Relaxed structures from a DFT study of BH2 adsorbed on Ir(211) precovered with 1.6 hfac per nm²

They can include metastable forms and reference structures, such as a clean host or a free molecule. Learned potentials proposed many of the starting structures, and made any amorphous part.

A slab (BC15F18H5Ir120O6), relaxed in rev-vdW-DF2 with the first 60 atoms held:
165
Lattice="13.643 0 0 -2.7286 13.3674 0 0 0 27.5" pbc="T T F"
Ir 6.822 0 6
Ir -0.273 1.337 6
Ir 6.276 2.674 6
Ir -0.819 4.01 6
Ir 5.73 5.347 6
Ir -1.364 6.684 6
Ir 5.184 8.02 6
Ir -1.91 9.357 6
Ir 4.639 10.694 6
Ir -2.456 12.031 6
Ir 2.183 0.446 6.788
Ir 8.732 1.782 6.788
Ir 1.637 3.119 6.788
Ir 8.186 4.456 6.788
Ir 1.091 5.792 6.788
Ir 7.64 7.129 6.788
Ir 0.546 8.466 6.788
Ir 7.094 9.803 6.788
Ir 0 11.139 6.788
Ir 6.549 12.476 6.788
Ir 11.187 0.891 7.575
Ir 4.093 2.228 7.575
Ir 10.642 3.565 7.575
Ir 3.547 4.901 7.575
Ir 10.096 6.238 7.575
Ir 3.002 7.575 7.575
Ir 9.55 8.912 7.575
Ir 2.456 10.248 7.575
Ir 9.004 11.585 7.575
Ir 1.91 12.922 7.575
Ir 0 0 8.363
Ir 6.549 1.337 8.363
Ir -0.546 2.674 8.363
Ir 6.003 4.01 8.363
Ir -1.091 5.347 8.363
Ir 5.457 6.684 8.363
Ir -1.637 8.02 8.363
Ir 4.912 9.357 8.363
Ir -2.183 10.694 8.363
Ir 4.366 12.031 8.363
Ir 9.004 0.446 9.151
Ir 1.91 1.782 9.151
Ir 8.459 3.119 9.151
Ir 1.364 4.456 9.151
Ir 7.913 5.792 9.151
Ir 0.819 7.129 9.151
Ir 7.367 8.466 9.151
Ir 0.273 9.803 9.151
Ir 6.822 11.139 9.151
Ir -0.273 12.476 9.151
Ir 4.366 0.891 9.938
Ir 10.914 2.228 9.938
Ir 3.82 3.565 9.938
Ir 10.369 4.901 9.938
Ir 3.274 6.238 9.938
Ir 9.823 7.575 9.938
Ir 2.729 8.912 9.938
Ir 9.277 10.248 9.938
Ir 2.183 11.585 9.938
Ir 8.732 12.922 9.938
Ir 6.791 -0.001 10.723
Ir 13.343 1.329 10.721
Ir 6.248 2.666 10.72
Ir 12.792 4.006 10.715
Ir 5.697 5.34 10.719
Ir 12.251 6.676 10.715
Ir 5.159 8.013 10.717
Ir 11.708 9.351 10.716
Ir 4.613 10.691 10.714
Ir 11.156 12.026 10.714
Ir 7.076 9.798 11.445
Ir 2.159 0.437 11.472
Ir 8.711 1.784 11.456
Ir 1.607 3.11 11.461
Ir 8.153 4.449 11.456
Ir 1.061 5.789 11.459
Ir 7.615 7.118 11.453
Ir 0.528 8.461 11.452
Ir -0.022 11.127 11.458
Ir 6.519 12.471 11.465
Ir 11.191 0.907 12.29
Ir 4.086 2.227 12.26
Ir 10.639 3.57 12.336
Ir 3.55 4.92 12.308
Ir 10.101 6.234 12.302
Ir 3.01 7.581 12.302
Ir 9.556 8.914 12.264
Ir 2.451 10.254 12.271
Ir 9.018 11.583 12.32
Ir 1.924 12.899 12.316
Ir 6.553 1.328 13.141
Ir -0.544 2.682 13.108
Ir 5.998 4.002 13.131
Ir -1.089 5.348 13.12
Ir 5.47 6.693 13.142
Ir -1.621 8.024 13.12
Ir 4.926 9.373 13.108
Ir -2.175 10.702 13.117
Ir 4.371 12.032 13.113
Ir 10.914 13.362 13.128
Ir 8.965 0.437 13.766
Ir 1.864 1.798 13.777
Ir 8.415 3.119 13.778
Ir 1.347 4.452 13.779
Ir 7.864 5.764 13.765
Ir 0.778 7.109 13.767
Ir 7.321 8.466 13.754
Ir 0.234 9.784 13.758
Ir 6.84 11.133 13.774
Ir -0.322 12.457 13.836
Ir 3.721 3.539 14.508
Ir 3.21 6.211 14.55
Ir 4.287 0.954 14.588
Ir 10.848 2.218 14.615
Ir 10.294 4.896 14.552
Ir 9.751 7.568 14.552
Ir 2.678 8.904 14.56
Ir 9.19 10.208 14.567
Ir 2.133 11.54 14.634
Ir 8.676 12.911 14.556
B 0.711 12.791 15.692
H 4.629 1.354 16.107
O 0.111 1.22 16.415
C 10.243 8.48 16.398
C 3.272 9.758 16.407
O 9.825 9.767 16.418
O 2.882 11.043 16.463
O 8.421 13.293 16.489
C 10.711 1.199 16.568
C 11.61 2.335 16.625
O 10.088 5.151 16.603
O 3.022 6.417 16.605
C 9.217 7.41 16.598
C 2.229 8.705 16.62
F -1.168 9.296 16.625
F 5.535 10.51 16.579
C 13.078 2.179 16.738
F -0.19 4.558 16.744
F 5.2 8.352 16.745
F 8.464 0.423 16.803
F -1.455 7.132 16.79
H 0.299 12.602 16.801
H 8.257 7.83 16.928
C 11.623 8.334 17.045
H 1.294 9.146 16.99
C 4.671 9.574 17.013
H 11.207 3.224 17.119
C 9.506 6.108 17.176
C 2.511 7.399 17.196
C 9.373 1.284 17.316
F 8.835 2.525 17.286
F 1.461 3.29 17.416
C 0.128 3.411 17.403
F 11.515 8.453 18.391
F 4.595 9.687 18.362
F 7.688 5.323 18.453
F 9.561 0.95 18.614
C 8.956 5.791 18.579
F 0.794 6.663 18.647
C 2.069 7.129 18.65
F -0.303 3.544 18.681
F 9.696 4.862 19.199
F 2.853 6.216 19.238
F 8.915 6.899 19.345
F 2.093 8.262 19.379

A slab (BC15F18H5Ir120O6), relaxed in rev-vdW-DF2 with the first 60 atoms held:
165
Lattice="13.643 0 0 -2.7286 13.3674 0 0 0 27.5" pbc="T T F"
Ir 6.822 0 6
Ir -0.273 1.337 6
Ir 6.276 2.674 6
Ir -0.819 4.01 6
Ir 5.73 5.347 6
Ir -1.364 6.684 6
Ir 5.184 8.02 6
Ir -1.91 9.357 6
Ir 4.639 10.694 6
Ir -2.456 12.031 6
Ir 2.183 0.446 6.788
Ir 8.732 1.782 6.788
Ir 1.637 3.119 6.788
Ir 8.186 4.456 6.788
Ir 1.091 5.792 6.788
Ir 7.64 7.129 6.788
Ir 0.546 8.466 6.788
Ir 7.094 9.803 6.788
Ir 0 11.139 6.788
Ir 6.549 12.476 6.788
Ir 11.187 0.891 7.575
Ir 4.093 2.228 7.575
Ir 10.642 3.565 7.575
Ir 3.547 4.901 7.575
Ir 10.096 6.238 7.575
Ir 3.002 7.575 7.575
Ir 9.55 8.912 7.575
Ir 2.456 10.248 7.575
Ir 9.004 11.585 7.575
Ir 1.91 12.922 7.575
Ir 0 0 8.363
Ir 6.549 1.337 8.363
Ir -0.546 2.674 8.363
Ir 6.003 4.01 8.363
Ir -1.091 5.347 8.363
Ir 5.457 6.684 8.363
Ir -1.637 8.02 8.363
Ir 4.912 9.357 8.363
Ir -2.183 10.694 8.363
Ir 4.366 12.031 8.363
Ir 9.004 0.446 9.151
Ir 1.91 1.782 9.151
Ir 8.459 3.119 9.151
Ir 1.364 4.456 9.151
Ir 7.913 5.792 9.151
Ir 0.819 7.129 9.151
Ir 7.367 8.466 9.151
Ir 0.273 9.803 9.151
Ir 6.822 11.139 9.151
Ir -0.273 12.476 9.151
Ir 4.366 0.891 9.938
Ir 10.914 2.228 9.938
Ir 3.82 3.565 9.938
Ir 10.369 4.901 9.938
Ir 3.274 6.238 9.938
Ir 9.823 7.575 9.938
Ir 2.729 8.912 9.938
Ir 9.277 10.248 9.938
Ir 2.183 11.585 9.938
Ir 8.732 12.922 9.938
Ir 13.345 1.328 10.716
Ir 6.25 2.666 10.711
Ir 12.798 4.005 10.71
Ir 5.694 5.345 10.72
Ir 12.247 6.685 10.719
Ir 5.164 8.015 10.722
Ir 11.708 9.352 10.723
Ir 4.606 10.686 10.722
Ir 11.157 12.021 10.719
Ir 4.064 13.36 10.716
Ir 1.618 3.113 11.444
Ir 2.156 0.434 11.451
Ir 8.714 1.776 11.452
Ir 8.15 4.449 11.457
Ir 1.059 5.787 11.465
Ir 7.622 7.12 11.474
Ir 0.528 8.468 11.454
Ir 7.074 9.8 11.471
Ir -0.029 11.135 11.453
Ir 6.515 12.47 11.457
Ir 11.194 0.896 12.298
Ir 4.098 2.232 12.265
Ir 10.647 3.569 12.272
Ir 3.56 4.904 12.324
Ir 10.099 6.221 12.3
Ir 3.007 7.592 12.292
Ir 9.56 8.925 12.274
Ir 2.451 10.253 12.34
Ir 8.989 11.604 12.284
Ir 1.915 12.918 12.303
Ir 0.009 0.008 13.136
Ir 6.566 1.341 13.12
Ir -0.533 2.688 13.109
Ir 6.007 4.011 13.114
Ir -1.084 5.346 13.104
Ir 5.461 6.683 13.136
Ir -1.636 8.023 13.141
Ir 4.918 9.357 13.124
Ir 11.448 10.685 13.138
Ir 4.364 12.03 13.123
Ir 8.964 0.419 13.766
Ir 1.86 1.783 13.752
Ir 8.424 3.114 13.764
Ir 1.378 4.449 13.772
Ir 7.91 5.754 13.782
Ir 0.774 7.12 13.755
Ir 7.298 8.453 13.847
Ir 0.221 9.806 13.778
Ir 6.784 11.148 13.773
Ir -0.326 12.451 13.762
Ir 8.671 12.887 14.55
Ir 4.287 0.887 14.551
Ir 10.859 2.208 14.553
Ir 3.731 3.526 14.566
Ir 10.296 4.869 14.576
Ir 3.218 6.233 14.56
Ir 9.772 7.523 14.583
Ir 2.633 8.902 14.617
Ir 9.207 10.263 14.554
Ir 2.1 11.583 14.553
B 8.432 8.655 15.689
H 10.267 7.365 16.099
C 4.762 1.79 16.403
O 4.359 3.082 16.419
C 11.398 3.115 16.389
O 10.972 4.4 16.411
F 0.001 3.919 16.542
O 2.877 6.607 16.487
C 3.719 0.736 16.591
C 10.39 2.035 16.61
F 7.002 2.574 16.65
C 2.384 7.859 16.555
O 1.835 11.835 16.601
O 8.492 13.124 16.613
F 0.151 6.998 16.669
C 3.215 9.038 16.682
F 5.282 11.258 16.704
F 6.681 0.416 16.824
F -0.299 1.764 16.797
O 5.407 8.018 16.764
H 8.039 8.7 16.818
H 2.76 1.171 16.905
H 9.433 2.444 16.96
C 12.794 2.988 17.011
C 4.666 8.956 16.967
C 6.132 1.627 17.067
H 2.716 9.897 17.136
C 10.7 0.736 17.196
C 1.003 7.89 17.228
F 0.421 9.111 17.174
C 1.241 12.792 17.161
C 5.229 10.26 17.632
F 6.458 10.082 18.125
F -0.682 12.114 18.341
F 6.011 1.756 18.411
F 12.709 3.157 18.353
F 1.135 7.558 18.532
C 0.616 12.467 18.53
F 8.956 0.075 18.646
F 4.425 10.684 18.638
C 10.254 0.472 18.651
F 1.25 11.455 19.137
F 8.261 12.883 19.227
F 3.368 0.177 19.34
F 10.339 1.596 19.39

A slab (BC15F18H5Ir120O6), relaxed in rev-vdW-DF2 with the first 60 atoms held:
165
Lattice="13.643 0 0 -2.7286 13.3674 0 0 0 27.5" pbc="T T F"
Ir 6.822 0 6
Ir -0.273 1.337 6
Ir 6.276 2.674 6
Ir -0.819 4.01 6
Ir 5.73 5.347 6
Ir -1.364 6.684 6
Ir 5.184 8.02 6
Ir -1.91 9.357 6
Ir 4.639 10.694 6
Ir -2.456 12.031 6
Ir 2.183 0.446 6.788
Ir 8.732 1.782 6.788
Ir 1.637 3.119 6.788
Ir 8.186 4.456 6.788
Ir 1.091 5.792 6.788
Ir 7.64 7.129 6.788
Ir 0.546 8.466 6.788
Ir 7.094 9.803 6.788
Ir 0 11.139 6.788
Ir 6.549 12.476 6.788
Ir 11.187 0.891 7.575
Ir 4.093 2.228 7.575
Ir 10.642 3.565 7.575
Ir 3.547 4.901 7.575
Ir 10.096 6.238 7.575
Ir 3.002 7.575 7.575
Ir 9.55 8.912 7.575
Ir 2.456 10.248 7.575
Ir 9.004 11.585 7.575
Ir 1.91 12.922 7.575
Ir 0 0 8.363
Ir 6.549 1.337 8.363
Ir -0.546 2.674 8.363
Ir 6.003 4.01 8.363
Ir -1.091 5.347 8.363
Ir 5.457 6.684 8.363
Ir -1.637 8.02 8.363
Ir 4.912 9.357 8.363
Ir -2.183 10.694 8.363
Ir 4.366 12.031 8.363
Ir 9.004 0.446 9.151
Ir 1.91 1.782 9.151
Ir 8.459 3.119 9.151
Ir 1.364 4.456 9.151
Ir 7.913 5.792 9.151
Ir 0.819 7.129 9.151
Ir 7.367 8.466 9.151
Ir 0.273 9.803 9.151
Ir 6.822 11.139 9.151
Ir -0.273 12.476 9.151
Ir 4.366 0.891 9.938
Ir 10.914 2.228 9.938
Ir 3.82 3.565 9.938
Ir 10.369 4.901 9.938
Ir 3.274 6.238 9.938
Ir 9.823 7.575 9.938
Ir 2.729 8.912 9.938
Ir 9.277 10.248 9.938
Ir 2.183 11.585 9.938
Ir 8.732 12.922 9.938
Ir 13.343 1.328 10.716
Ir 6.251 2.667 10.711
Ir 12.797 4.006 10.712
Ir 5.694 5.344 10.717
Ir 12.248 6.683 10.718
Ir 5.161 8.016 10.723
Ir 11.718 9.353 10.711
Ir 4.607 10.685 10.721
Ir 11.157 12.023 10.716
Ir 4.062 13.36 10.713
Ir 8.712 1.773 11.446
Ir 1.618 3.112 11.443
Ir 2.156 0.434 11.451
Ir 8.156 4.452 11.453
Ir 1.059 5.786 11.465
Ir 7.608 7.134 11.498
Ir 0.529 8.467 11.457
Ir 7.071 9.789 11.488
Ir -0.029 11.136 11.456
Ir 6.517 12.469 11.454
Ir 11.193 0.9 12.3
Ir 4.098 2.231 12.264
Ir 10.649 3.561 12.268
Ir 3.558 4.901 12.323
Ir 10.098 6.239 12.319
Ir 3.005 7.589 12.291
Ir 9.572 8.927 12.251
Ir 2.451 10.253 12.342
Ir 8.991 11.603 12.287
Ir 1.916 12.918 12.303
Ir 0.011 0.01 13.134
Ir 6.562 1.339 13.118
Ir -0.532 2.688 13.11
Ir 6.007 4.008 13.114
Ir -1.086 5.344 13.106
Ir 5.444 6.67 13.125
Ir -1.626 8.032 13.138
Ir 4.906 9.369 13.115
Ir 11.45 10.685 13.129
Ir 4.364 12.035 13.122
Ir 8.961 0.424 13.763
Ir 1.861 1.782 13.752
Ir 8.425 3.107 13.758
Ir 1.377 4.446 13.772
Ir 7.914 5.739 13.78
Ir 0.774 7.119 13.757
Ir 7.304 8.447 13.843
Ir 0.227 9.808 13.779
Ir 6.783 11.163 13.769
Ir -0.323 12.452 13.763
Ir 4.288 0.887 14.554
Ir 10.866 2.209 14.558
Ir 3.73 3.526 14.566
Ir 10.287 4.853 14.58
Ir 3.218 6.229 14.561
Ir 9.843 7.496 14.575
Ir 2.64 8.901 14.623
Ir 9.241 10.305 14.572
Ir 2.104 11.585 14.555
Ir 8.667 12.897 14.553
H 7.16 8.418 15.64
B 8.494 8.688 15.569
H 9.215 7.783 16.259
C 4.765 1.793 16.403
O 4.356 3.084 16.42
C 11.394 3.119 16.396
O 10.964 4.405 16.417
O 2.844 6.601 16.482
C 3.726 0.734 16.594
C 10.385 2.04 16.611
F 7 2.59 16.647
F -0.004 3.924 16.557
C 2.374 7.862 16.555
O 1.853 11.837 16.603
O 8.48 13.128 16.616
F 0.129 7.038 16.675
C 3.234 9.021 16.69
F 5.156 11.246 16.711
F 6.693 0.431 16.82
F -0.305 1.769 16.812
O 5.383 7.921 16.8
H 2.767 1.165 16.913
H 9.425 2.45 16.955
C 12.787 2.993 17.023
C 4.679 8.9 16.959
C 6.136 1.638 17.064
H 2.763 9.898 17.143
C 10.691 0.741 17.199
C 0.997 7.915 17.233
F 0.435 9.146 17.182
C 1.258 12.793 17.166
C 5.302 10.2 17.568
F 6.608 10.052 17.826
F 6.017 1.765 18.409
F 12.696 3.162 18.365
F -0.643 12.081 18.363
F 1.127 7.579 18.537
C 0.648 12.466 18.541
F 8.963 0.023 18.644
C 10.244 0.475 18.653
F 4.671 10.526 18.722
F 1.309 11.472 19.151
F 8.287 12.921 19.244
F 3.379 0.181 19.343
F 10.277 1.608 19.382

A slab (BC15F18H5Ir120O6), relaxed in rev-vdW-DF2 with the first 60 atoms held:
165
Lattice="13.643 0 0 -2.7286 13.3674 0 0 0 27.5" pbc="T T F"
Ir 6.822 0 6
Ir -0.273 1.337 6
Ir 6.276 2.674 6
Ir -0.819 4.01 6
Ir 5.73 5.347 6
Ir -1.364 6.684 6
Ir 5.184 8.02 6
Ir -1.91 9.357 6
Ir 4.639 10.694 6
Ir -2.456 12.031 6
Ir 2.183 0.446 6.788
Ir 8.732 1.782 6.788
Ir 1.637 3.119 6.788
Ir 8.186 4.456 6.788
Ir 1.091 5.792 6.788
Ir 7.64 7.129 6.788
Ir 0.546 8.466 6.788
Ir 7.094 9.803 6.788
Ir 0 11.139 6.788
Ir 6.549 12.476 6.788
Ir 11.187 0.891 7.575
Ir 4.093 2.228 7.575
Ir 10.642 3.565 7.575
Ir 3.547 4.901 7.575
Ir 10.096 6.238 7.575
Ir 3.002 7.575 7.575
Ir 9.55 8.912 7.575
Ir 2.456 10.248 7.575
Ir 9.004 11.585 7.575
Ir 1.91 12.922 7.575
Ir 0 0 8.363
Ir 6.549 1.337 8.363
Ir -0.546 2.674 8.363
Ir 6.003 4.01 8.363
Ir -1.091 5.347 8.363
Ir 5.457 6.684 8.363
Ir -1.637 8.02 8.363
Ir 4.912 9.357 8.363
Ir -2.183 10.694 8.363
Ir 4.366 12.031 8.363
Ir 9.004 0.446 9.151
Ir 1.91 1.782 9.151
Ir 8.459 3.119 9.151
Ir 1.364 4.456 9.151
Ir 7.913 5.792 9.151
Ir 0.819 7.129 9.151
Ir 7.367 8.466 9.151
Ir 0.273 9.803 9.151
Ir 6.822 11.139 9.151
Ir -0.273 12.476 9.151
Ir 4.366 0.891 9.938
Ir 10.914 2.228 9.938
Ir 3.82 3.565 9.938
Ir 10.369 4.901 9.938
Ir 3.274 6.238 9.938
Ir 9.823 7.575 9.938
Ir 2.729 8.912 9.938
Ir 9.277 10.248 9.938
Ir 2.183 11.585 9.938
Ir 8.732 12.922 9.938
Ir 13.342 1.329 10.717
Ir 6.251 2.664 10.715
Ir 12.801 4.005 10.713
Ir 5.703 5.342 10.713
Ir 12.245 6.683 10.72
Ir 5.158 8.017 10.718
Ir 11.719 9.354 10.711
Ir 4.611 10.685 10.714
Ir 11.159 12.021 10.714
Ir 4.055 13.363 10.715
Ir 8.706 1.773 11.447
Ir 1.619 3.108 11.447
Ir 8.166 4.454 11.445
Ir -0.025 11.142 11.45
Ir 2.154 0.439 11.456
Ir 1.048 5.798 11.488
Ir 7.606 7.135 11.494
Ir 0.527 8.448 11.471
Ir 7.079 9.791 11.483
Ir 6.508 12.468 11.457
Ir 11.191 0.897 12.298
Ir 4.102 2.227 12.301
Ir 10.647 3.563 12.269
Ir 3.546 4.902 12.265
Ir 10.103 6.242 12.322
Ir 3.005 7.568 12.323
Ir 9.576 8.928 12.254
Ir 2.455 10.249 12.279
Ir 8.992 11.609 12.29
Ir 1.911 12.932 12.33
Ir 6.562 1.342 13.139
Ir -0.53 2.673 13.125
Ir 6.013 4.011 13.107
Ir 12.544 5.342 13.103
Ir 5.458 6.674 13.102
Ir -1.624 8.035 13.117
Ir 4.918 9.374 13.111
Ir -2.181 10.693 13.134
Ir 4.347 12.029 13.116
Ir -2.727 13.359 13.125
Ir 0.228 9.821 13.746
Ir 8.96 0.419 13.762
Ir 1.861 1.762 13.762
Ir 8.415 3.112 13.754
Ir 1.329 4.433 13.759
Ir 7.919 5.743 13.774
Ir 7.299 8.448 13.843
Ir 6.783 11.161 13.767
Ir -0.291 12.47 13.778
Ir 0.819 7.103 13.854
Ir 4.298 0.884 14.553
Ir 10.842 2.21 14.551
Ir 3.763 3.541 14.567
Ir 10.286 4.859 14.581
Ir 3.237 6.171 14.554
Ir 9.834 7.505 14.576
Ir 2.689 8.897 14.573
Ir 9.234 10.3 14.573
Ir 2.102 11.55 14.568
Ir 8.664 12.894 14.558
B 8.479 8.692 15.591
H 7.172 8.466 15.702
O 0.099 7.431 16.009
H 9.225 7.772 16.253
C 11.307 3.093 16.41
O 10.904 4.387 16.436
C 4.239 4.457 16.424
O 3.78 5.735 16.451
O 2.143 11.084 16.529
O 4.114 1.084 16.606
C 10.261 2.041 16.587
C 3.259 3.353 16.612
F 6.468 5.306 16.583
C 2.104 8.604 16.58
C 2.773 9.891 16.56
O 8.352 13.122 16.61
F -0.094 3.87 16.654
C 0.661 8.312 16.679
F 4.907 10.965 16.685
F 13.222 1.714 16.85
H 9.299 2.479 16.886
F 6.207 3.147 16.852
H 2.282 3.732 16.94
H 2.691 7.771 17.003
C 10.475 0.715 17.145
C 12.673 2.928 17.078
C 5.632 4.358 17.054
F 4.849 8.82 17.123
F -0.757 10.161 17.099
C 3.587 2.055 17.199
C 4.155 9.98 17.22
C -0.223 9.073 17.702
F -1.224 8.297 18.143
F 8.43 0.358 18.262
F 12.554 3.073 18.421
F 5.536 4.537 18.396
C 9.771 0.402 18.481
F 4.005 10.253 18.539
F 1.938 1.161 18.635
C 3.15 1.769 18.649
F 0.509 9.481 18.755
F 7.429 12.597 18.993
F 4.022 0.967 19.274
F 10.01 1.375 19.386
F 3.03 2.914 19.352
